{"formula": "cubic Li2AuIn", "sg": "#216", "xc": "r²SCAN+SOC", "remark": "not checked against measurements", "square of the Drude plasma energy, (ħω_p)² [eV²]": 54.5}
{"formula": "cubic Cu2HfIn", "sg": "#225", "xc": "RPBE", "remark": "not checked against measurements", "square of the Drude plasma energy, (ħω_p)² [eV²]": 28.0}
{"formula": "tetragonal ScNi2Si2", "sg": "#139", "xc": "r2SCAN", "remark": "not checked against measurements", "squared Drude plasma frequency (ħω_p)² along a [eV²]": 19.7, "squared Drude plasma frequency (ħω_p)² along c [eV²]": 39.2}
{"formula": "tetragonal SnP", "xc": "RPBE", "remark": "not checked against measurements", "squared Drude plasma frequency (ħω_p)² along a [eV²]": 69.9, "squared Drude plasma frequency (ħω_p)² along c [eV²]": 6.60}
{"formula": "tetragonal Hf2Si", "sg": "#140", "xc": "RPBE", "remark": "not checked against measurements", "squared Drude plasma frequency (ħω_p)² along a [eV²]": 7.05, "squared Drude plasma frequency (ħω_p)² along c [eV²]": 22.7}
{"formula": "Ag", "sg": "Fm-3m", "xc": "r²SCAN+SOC", "remark": "not checked against measurements", "square of the Drude plasma energy, (ħω_p)² [eV²]": 86.6}
{"formula": "B19 MoRh", "sg": "Pmma", "xc": "RPBE", "remark": "not checked against measurements; the lattice has imaginary phonons at 295 K in one or more functionals", "squared Drude plasma frequency (ħω_p)² along a [eV²]": 41.6, "bb component of the squared intraband plasma frequency, (ħω_p,bb)² [eV²]": 53.1, "squared Drude plasma frequency (ħω_p)² along c [eV²]": 38.2}
{"formula": "LuNi4B", "sg": "P6/mmm", "xc": "r2SCAN", "remark": "not checked against measurements", "squared Drude plasma frequency (ħω_p)² along a [eV²]": 9.16, "squared Drude plasma frequency (ħω_p)² along c [eV²]": 25.4}
{"formula": "cubic Rh2As", "sg": "#225", "xc": "r²SCAN+SOC", "remark": "not checked against measurements", "square of the Drude plasma energy, (ħω_p)² [eV²]": 39.3}
{"formula": "hexagonal Hf2PbC", "sg": "#194", "xc": "r²SCAN+SOC", "remark": "not checked against measurements", "squared Drude plasma frequency (ħω_p)² along a [eV²]": 34.4, "squared Drude plasma frequency (ħω_p)² along c [eV²]": 4.59}
{"formula": "φ-AgIn2", "sg": "#140", "xc": "PBEsol", "remark": "not checked against measurements", "squared Drude plasma frequency (ħω_p)² along a [eV²]": 68.3, "squared Drude plasma frequency (ħω_p)² along c [eV²]": 63.4}
{"formula": "half-Heusler MgPdSb", "sg": "#216", "xc": "RPBE", "remark": "not checked against measurements", "square of the Drude plasma energy, (ħω_p)² [eV²]": 34.6}